First-principles data

r²SCAN gives an In atom (bonded to 6 O; 2.73 Å from the defect) at interstitial H (charge -1; as H on metal; nearest metals In at 1.8 Å, In at 2.7 Å, In at 2.7 Å, In at 3.1 Å and In at 3.1 Å) in a-In–Ga–Zn–O with cation ratio In:Ga:Zn = 10:1:1 (remark: not checked against measurements; a learned potential made the glass; usually not the lowest form at this charge; without the cell's charged background, about 0.2 eV higher per unit of positive charge; with the core hole its sign may differ) an initial-state In 1s binding-energy shift (relative to its element's mean in the defect-free film) of -0.08 eV and an initial-state In 1s binding-energy shift (relative to the same atom without the defect) of 0.09 eV.
DLPNO-CCSD(T)/CBS//B3LYP-D4 plus ωB97M-V/SMD solvation gives the breaking of the Ge-Si bond in a cluster model of SiGe, Ge(SiH3)(OH)2-SiH3, on reaction with HF in the aqueous phase (explicit solvation by 3 further H2O, 1 mol dm⁻³ etchant, by an associative mechanism) (remark: this method missed its lab check; ωB97M-V's barriers for Ge and SiGe are far above those from measured etch rates) a Gibbs energy barrier at 25 °C (largest rise from the reactants or any minimum reached first) of 163.9 kJ/mol and a log10 of the Eyring rate per bond in s⁻¹ (25 °C, 1 mol/L of etchant) of -15.9.
r2SCAN on r2SCAN+rVV10 geometries gives a slab model of the tetragonal HfO2 (110) surface (P42/nmc, free-standing, 6 cation layers) (Miller indices referred to a 3.6 × 3.6 × 5.2 Å cell, NH substituted for O, 2 per 26 Å² surface cell on each side) (remark: not checked against measurements; it may have no barrier to the lower form; the bare film was held to its symmetry; only metastable) an energy change from the bare film (per O replaced by NH, taking up NH3 and giving off H2O, negative if favorable) of 1.018 eV.
B2GP-PLYP-D3(BJ)//ωB97X-D3(BJ) predicts that the gas-phase dissociative ionization e⁻ + SiMe2I → SiMeI + CH3⁺ + 2 e⁻ (remark: not checked against measurements) has a thermochemical threshold energy at 0 K of 12.19 eV.